Calculated properties

Within r2SCAN+rVV10, cubic Sc₂OsRh (Fm3̄m, cubic) is found to have a compression modulus of 168 GPa.

monoclinic Ca₅CdO₆ (C2/m, monoclinic) was studied in r2SCAN, where its compression modulus equals 121 GPa.